Computed values

CuTa16Ge4C8Se8 [R3m]; r²SCAN; volume per atom: 16.0 Å^3/atom
Pb2TaHf3B6 [P3m1]; r²SCAN; volume per atom: 14.0 Å^3/atom
MoTiTe2S2 [R-3m]; r2SCAN+rVV10; volume per atom: 22.4 Å^3/atom
AlBiO4 [P2/c]; r²SCAN; volume per atom: 10.9 Å^3/atom
CuSe2O7 [C2/c]; r2SCAN+U+rVV10; volume per atom: 13.8 Å^3/atom
Sn8In32GeS31 [R3]; HSEsol; volume per atom: 26.1 Å^3/atom
NiCu12Ca3O16 [Fmm2]; HSE; volume per atom: 10.7 Å^3/atom
Zr11Hf24Bi2Ge11O96 [Imm2]; r²SCAN; volume per atom: 11.0 Å^3/atom